Simulation summary

HSE06 hybrid DFT predicts that the (110) surface plane of Al5 Co4 Ni1 (space group P4/mmm) (d_slab = 8.0 Å) has a mean density of states in a window of roughly ±0.2 eV centred on E_F of 0.283 states/eV per atom. DFT (PBEsol) predicts that the (11-20) surface of Hf3TiAs4 (space group P3m1) (7.4 Å film) has a mean density of states in a window of roughly ±0.2 eV centred on E_F of 0.628 states/eV per atom. DFT (PBEsol) gives Ru2 V1 Zn1 (space group Fm-3m) a mean density of states in a window of roughly ±0.2 eV centred on E_F of 0.911 states/eV per atom and an average Fermi velocity of 3.226 10⁵ m/s. DFT-LDA predicts that the (11-20) surface plane of Cu1 P1 Y1 (space group P-6m2) (d_slab = 7.8 Å) has a mean density of states in a window of roughly ±0.2 eV centred on E_F of 0.738 states/eV per atom. r2SCAN meta-GGA predicts that the (110) surface of Y2CoAg (space group P4/mmm) (4.7 Å film) has a mean density of states in a window of roughly ±0.2 eV centred on E_F of 1.001 states/eV per atom, a spin polarisation near the Fermi level of -18.41 % and a max. atomic spin moment m_s of 1.316 μ_B. r2SCAN meta-GGA gives the (10-10) surface plane of C14 MgIr2 (d_slab = 13.4 Å) a mean density of states in a window of roughly ±0.2 eV centred on E_F of 0.775 states/eV per atom. DFT (PBEsol) predicts that ordered Mg0.2Cd0.8O (space group I4/mmm) has a mean density of states in a window of roughly ±0.2 eV centred on E_F of 0.166 states/eV per atom, a Voigt–Reuss–Hill shear modulus of 54.36 GPa, an E_Hill of 145.1 GPa, a C11 of 222.1 GPa, a C12 of 108.1 GPa and a C13 of 108.7 GPa. DFT (PBEsol) gives the (11-20) surface plane of Al1 Cu3 Ni1 (space group R3m) (d_slab = 6.5 Å) a mean density of states in a window of roughly ±0.2 eV centred on E_F of 0.579 states/eV per atom, a spin polarisation near the Fermi level of -16.32 % and a max. atomic spin moment m_s of 0.335 μ_B. HSE06 hybrid DFT gives the (100) surface of EuIr2Si2 (space group I4/mmm) (6.1 Å film) a mean density of states in a window of roughly ±0.2 eV centred on E_F of 0.514 states/eV per atom, a spin polarisation near the Fermi level of 22.85 % and a max. atomic spin moment m_s of 6.967 μ_B. BEEF-vdW predicts that the (001) surface of LaAuZn2 (space group Cmcm) (13.5 Å film) has a mean density of states in a window of roughly ±0.2 eV centred on E_F of 0.745 states/eV per atom. optB86b-vdW gives the (010) surface plane of Cu1 La2 Mg4 Pt1 (space group Amm2) (d_slab = 10.8 Å) a mean density of states in a window of roughly ±0.2 eV centred on E_F of 0.732 states/eV per atom. optB88-vdW predicts that full-Heusler ScPd2Sn has a mean density of states in a window of roughly ±0.2 eV centred on E_F of 0.508 states/eV per atom and an average Fermi velocity of 4.809 10⁵ m/s. optB88-vdW predicts that the (100) surface plane of Ag8 Cu1 (space group P-1) (d_slab = 9.4 Å) has a mean density of states in a window of roughly ±0.2 eV centred on E_F of 0.264 states/eV per atom. HISS predicts that the (100) surface plane of Au1 Ca1 Ga2 Pd1 (space group P4/nmm) (d_slab = 8.4 Å) (remark: doubtful) has a mean density of states in a window of roughly ±0.2 eV centred on E_F of 0.485 states/eV per atom. vdW-DF-cx gives the (100) surface of TiSiSb (space group P4/nmm) (5.4 Å film) a mean density of states in a window of roughly ±0.2 eV centred on E_F of 0.802 states/eV per atom. optPBE-vdW predicts that the (110) surface plane of N1 Pt1 Zr3 (space group Cmcm) (d_slab = 12.8 Å) has a mean density of states in a window of roughly ±0.2 eV centred on E_F of 0.712 states/eV per atom. DFT (PBEsol) gives the (11-20) surface of NaCu4S4 (space group P-3m1) (7.5 Å film) a mean density of states in a window of roughly ±0.2 eV centred on E_F of 0.344 states/eV per atom. HSE06 hybrid DFT predicts that the (100) surface plane of Au1 Pd8 (space group I4/mmm) (d_slab = 4.1 Å) has a mean density of states in a window of roughly ±0.2 eV centred on E_F of 1.056 states/eV per atom. r2SCAN+SOC predicts that the (010) surface plane of Ir1 Si1 Y1 (space group Pnma) (d_slab = 4.2 Å) has a mean density of states in a window of roughly ±0.2 eV centred on E_F of 0.689 states/eV per atom. HSE06 hybrid DFT predicts that the (11-20) surface plane of Ir1 Ru1 (space group P-6m2) (d_slab = 6.8 Å) has a mean density of states in a window of roughly ±0.2 eV centred on E_F of 0.960 states/eV per atom. r2SCAN+SOC gives the (110) surface plane of rock-salt NpTe (d_slab = 8.6 Å) a mean density of states in a window of roughly ±0.2 eV centred on E_F of 0.717 states/eV per atom, a max. atomic spin moment m_s of 4.180 μ_B and a maximum absolute local orbital moment of 1.536 μ_B. HSE06 hybrid DFT predicts that the (100) surface of NbMo2Al8 (space group C2/m) (4.5 Å film) has a mean density of states in a window of roughly ±0.2 eV centred on E_F of 0.280 states/eV per atom. vdW-DF-C09 predicts that the (010) surface of La6C2N (space group C2/m) (5.5 Å film) has a mean density of states in a window of roughly ±0.2 eV centred on E_F of 1.032 states/eV per atom. SOGGA predicts that the (001) surface plane of Ni1 Rh1 Y4 (space group C2/c) (d_slab = 5.0 Å) has a mean density of states in a window of roughly ±0.2 eV centred on E_F of 1.024 states/eV per atom. r2SCAN+SOC gives the (010) surface plane of Al1 Ca1 Pt1 (space group Pbcm) (d_slab = 7.5 Å) (remark: doubtful) a mean density of states in a window of roughly ±0.2 eV centred on E_F of 0.443 states/eV per atom. DFT (PBEsol) gives Ba5 Ga1 Zn4 (space group P4/mmm) a mean density of states in a window of roughly ±0.2 eV centred on E_F of 0.705 states/eV per atom. HSEsol predicts that a (001) film of WNiSi (about 10 Å thick (on the ordered crystal's own axes), with Mo for the outermost W) has a mean density of states in a window of roughly ±0.2 eV centred on E_F of 0.419 states/eV per atom. HSE06 hybrid DFT gives the (010) surface plane of Cu3 Hf1 Zr1 (space group Cmcm) (d_slab = 12.6 Å) a mean density of states in a window of roughly ±0.2 eV centred on E_F of 0.398 states/eV per atom. r2SCAN meta-GGA gives Rh4Pt5 (space group I4/mmm) a mean density of states in a window of roughly ±0.2 eV centred on E_F of 1.757 states/eV per atom. DFT-LDA gives the (001) surface of SrAgVTe3 (space group P21/m) (9.4 Å film) a mean density of states in a window of roughly ±0.2 eV centred on E_F of 0.608 states/eV per atom, a spin polarisation near the Fermi level of 99.98 % and a max. atomic spin moment m_s of 2.375 μ_B. DFT-LDA gives the (0001) surface plane of Ag1 Au3 Sn3 (space group R-3) (d_slab = 11.5 Å) (remark: doubtful) a mean density of states in a window of roughly ±0.2 eV centred on E_F of 0.342 states/eV per atom. HSE12 gives the (100) surface plane of Co3 Mn4 Ni1 (space group I4/mmm) (d_slab = 10.0 Å) (remark: doubtful: the cells may be in different spin or electronic states, so their differences needn't come from the stated change) a mean density of states in a window of roughly ±0.2 eV centred on E_F of 0.149 states/eV per atom and a spin polarisation near the Fermi level of 24.79 %.